- a-In–Ga–Zn–O with cation ratio In:Ga:Zn = 1:3:2, Zn atom (bonded to 4 O; 3.47 Å from the defect) at interstitial H (charge -1; as H on metal; nearest metals Ga at 1.6 Å, Ga at 2.5 Å, Zn at 2.8 Å, Zn at 2.9 Å and Zn at 3.4 Å): DFT (r2SCAN) (remark: not checked against measurements; a learned potential made the glass; usually not the lowest form at this charge; includes a lasting rearrangement of the glass; without the cell's charged background, about 0.2 eV higher per unit of positive charge; with the core hole its sign may differ) initial-state Zn 1s core-level shift (CLS) from the mean Zn binding energy in the defect-free film 0.08 eV, Zn 1s binding energy shift in the initial-state approximation, relative to the same atom without the defect -0.12 eV
- a-In–Ga–Zn–O with cation ratio In:Ga:Zn = 1:1:2, Zn atom (bonded to 4 O; 3.59 Å from the defect) at an O vacancy holding two H (charge +2; as one H on metal and a hydroxyl; the missing O was bonded to 1 In and 3 Zn; nearest metals Zn at 2.0 Å, Zn at 2.0 Å, In at 2.1 Å, Zn at 2.4 Å and Zn at 3.6 Å): DFT (r2SCAN) (remark: not checked against measurements; a learned potential made the glass; without the cell's charged background, about 0.2 eV higher per unit of positive charge; with the core hole its sign may differ) initial-state Zn 1s core-level shift (CLS) from the mean Zn binding energy in the defect-free film -0.13 eV, Zn 1s binding energy shift in the initial-state approximation, relative to the same atom without the defect 0.07 eV
- amorphous gallium-zinc oxide (1:5 Ga:Zn), Zn atom (bonded to 4 O; 2.78 Å from the defect) at interstitial H (charge +1; as a hydroxyl; nearest metals Zn at 2.6 Å, Zn at 2.7 Å, Zn at 2.8 Å, Zn at 3.0 Å and Zn at 3.0 Å): DFT (r2SCAN) (remark: not checked against measurements; a learned potential made the glass; includes a lasting rearrangement of the glass; without the cell's charged background, about 0.2 eV higher per unit of positive charge; with the core hole its sign may differ) initial-state Zn 1s core-level shift (CLS) from the mean Zn binding energy in the defect-free film 0.19 eV, Zn 1s binding energy shift in the initial-state approximation, relative to the same atom without the defect 0.27 eV
- amorphous InGaZnO4 of low density (5.53 g/cm³), Zn atom (bonded to 4 O; to 3 O without the defect; 3.67 Å from the defect) at an O vacancy (charge +2; the missing O was bonded to 2 In, 1 Ga and 1 Zn; nearest metals Ga at 2.2 Å, In at 2.3 Å, In at 2.6 Å, Zn at 3.7 Å and Zn at 3.7 Å): DFT (r2SCAN) (remark: not checked against measurements; a learned potential made the glass; includes a lasting rearrangement of the glass; without the cell's charged background, about 0.2 eV higher per unit of positive charge; with the core hole its sign may differ) initial-state Zn 1s core-level shift (CLS) from the mean Zn binding energy in the defect-free film 0.17 eV, Zn 1s binding energy shift in the initial-state approximation, relative to the same atom without the defect -0.88 eV
- a-In–Ga–Zn–O with cation ratio In:Ga:Zn = 5:1:3, Zn atom (bonded to 4 O; 2.56 Å from the defect) at interstitial H (charge +1; as a hydroxyl; nearest metals Ga at 2.4 Å, Zn at 2.5 Å, Zn at 2.6 Å, Zn at 3.1 Å and Ga at 3.2 Å): DFT (r2SCAN) (remark: not checked against measurements; a learned potential made the glass; includes a lasting rearrangement of the glass; without the cell's charged background, about 0.2 eV higher per unit of positive charge; with the core hole its sign may differ) initial-state Zn 1s core-level shift (CLS) from the mean Zn binding energy in the defect-free film -0.03 eV, Zn 1s binding energy shift in the initial-state approximation, relative to the same atom without the defect 0.03 eV
- a-In–Ga–Zn–O with cation ratio In:Ga:Zn = 4:2:3, Zn atom (bonded to 4 O; 3.33 Å from the defect) at an O vacancy (charge 0; the missing O was bonded to 3 In; nearest metals In at 1.5 Å, In at 2.1 Å, In at 2.5 Å, Zn at 2.8 Å and Zn at 3.3 Å): DFT (r2SCAN) (remark: not checked against measurements; a learned potential made the glass; with the core hole its sign may differ) initial-state Zn 1s core-level shift (CLS) from the mean Zn binding energy in the defect-free film 0.31 eV, Zn 1s binding energy shift in the initial-state approximation, relative to the same atom without the defect 0.05 eV
- amorphous In-Ga-Zn oxide (In:Ga:Zn = 3:1:2), Zn atom (bonded to 5 O; 3.46 Å from the defect) at an O vacancy holding one H (charge +1; as H on metal; the missing O was bonded to 3 In; nearest metals In at 2.1 Å, In at 2.2 Å, In at 2.6 Å, Zn at 3.3 Å and Zn at 3.5 Å): DFT (r2SCAN) (remark: not checked against measurements; a learned potential made the glass; without the cell's charged background, about 0.2 eV higher per unit of positive charge; with the core hole its sign may differ) initial-state Zn 1s core-level shift (CLS) from the mean Zn binding energy in the defect-free film -0.12 eV, Zn 1s binding energy shift in the initial-state approximation, relative to the same atom without the defect -0.20 eV
- a-In–Ga–Zn–O with cation ratio In:Ga:Zn = 2:1:1, Zn atom (bonded to 5 O; 2.46 Å from the defect) at interstitial H (charge +1; as a hydroxyl; nearest metals Ga at 2.3 Å, Zn at 2.5 Å, In at 2.7 Å, Ga at 2.7 Å and Zn at 2.8 Å): DFT (r2SCAN) (remark: not checked against measurements; a learned potential made the glass; without the cell's charged background, about 0.2 eV higher per unit of positive charge; with the core hole its sign may differ) initial-state Zn 1s core-level shift (CLS) from the mean Zn binding energy in the defect-free film 0.41 eV, Zn 1s binding energy shift in the initial-state approximation, relative to the same atom without the defect 0.38 eV
- amorphous In-Zn oxide (In:Zn = 1:3), Zn atom (neighbours O at 1.96, 1.98, 2.02 and 2.03 Å; nearest metal Zn at 2.67 Å; 3.21 Å from the defect) at interstitial H (charge +1; as a hydroxyl; nearest metals Zn at 2.5 Å, Zn at 2.5 Å, Zn at 2.6 Å, Zn at 2.6 Å and Zn at 2.6 Å): DFT (r2SCAN) (remark: not checked against measurements; a learned potential made the glass; includes a lasting rearrangement of the glass; without the cell's charged background, about 0.2 eV higher per unit of positive charge; with the core hole its sign may differ) initial-state Zn 1s core-level shift (CLS) from the mean Zn binding energy in the defect-free film -0.11 eV, Zn 1s binding energy shift in the initial-state approximation, relative to the same atom without the defect 0.34 eV
- a-In–Ga–Zn–O with cation ratio In:Ga:Zn = 5:1:6, Zn atom (bonded to 5 O; 3.92 Å from the defect) at an O vacancy holding one H (charge +1; as H on metal; the missing O was bonded to 1 In, 1 Ga and 2 Zn; nearest metals Ga at 1.8 Å, Zn at 2.0 Å, In at 2.1 Å, Zn at 2.7 Å and Zn at 3.0 Å): DFT (r2SCAN) (remark: not checked against measurements; a learned potential made the glass; without the cell's charged background, about 0.2 eV higher per unit of positive charge; with the core hole its sign may differ) initial-state Zn 1s core-level shift (CLS) from the mean Zn binding energy in the defect-free film 0.25 eV, Zn 1s binding energy shift in the initial-state approximation, relative to the same atom without the defect 0.14 eV
- amorphous indium-zinc oxide (5:1 In:Zn), Zn atom (bonded to 5 O; 2.89 Å from the defect) at interstitial H (charge +1; as a hydroxyl; nearest metals In at 2.4 Å, Zn at 2.5 Å, In at 2.6 Å, Zn at 2.9 Å and In at 3.2 Å): DFT (r2SCAN) (remark: not checked against measurements; a learned potential made the glass; without the cell's charged background, about 0.2 eV higher per unit of positive charge; with the core hole its sign may differ) initial-state Zn 1s core-level shift (CLS) from the mean Zn binding energy in the defect-free film -0.41 eV, Zn 1s binding energy shift in the initial-state approximation, relative to the same atom without the defect 0.07 eV